First-principles data

Calculations on NbMn4Cd in F-43m (lattice fixed to that of NbMn4In) with PBEsol+DMFT yield a maximum long-time d-shell magnetic moment in the paramagnetic phase of 3.084 Bohr magnetons and a max. instantaneous d moment of 3.389 Bohr magnetons.